DFT results

Calculations on the Ar + Re system (two neutral atoms in free space) (different orbitals for different spins, lowest state found) with scalar-relativistic r2SCAN yield a net number of unpaired spins (3.5 Å apart) of 5.
Calculations on the reaction [C2H5O]* + HfCl4 → Cl* + [C2H5O]HfCl3 at a full inhibitor layer of ethanol (bound by EtOH + OH* → C2H5O* + H2O; 5.6 per nm²), less one molecule per cell, on Cu2O(100) with 5.6 bridging OH/nm² (model of native copper oxide) (at a gas pressure of 10 Pa, in a 1.43 nm² simulation cell) with transition-state theory on rev-vdW-DF2//r2SCAN+rVV10 (remark: not checked against measurements; from a constrained structure, not a true saddle; in the adsorbed product the ligand only bridges to the surface; other bonds change too; with estimated vibrations) yield a log10 of the net rate per site in s⁻¹, ignoring competing reactions (150 °C) of -2.6, a log10 of the net rate per site in s⁻¹, ignoring competing reactions (250 °C) of -2.2 and a log10 of the net rate per site in s⁻¹, ignoring competing reactions (350 °C) of -1.9.